Simulation summary

CsK<sub>2</sub>La<sub>3</sub>S<sub>6</sub> (C2/m, monoclinic) was studied in B3LYP (remark: doubtful: it includes the strain energy of another functional's geometry), where its ΔH<sub>mix</sub> relative to KLaS<sub>2</sub> (R-3m) and CsLaS<sub>2</sub> (R-3m) equals 15.19 meV atom⁻¹. Cs<sub>2</sub>KLa<sub>3</sub>S<sub>6</sub> (C2/m, monoclinic) was studied in B3LYP (remark: doubtful: it includes the strain energy of another functional's geometry), where its ΔH<sub>mix</sub> relative to KLaS<sub>2</sub> (R-3m) and CsLaS<sub>2</sub> (R-3m) equals 13.35 meV atom⁻¹.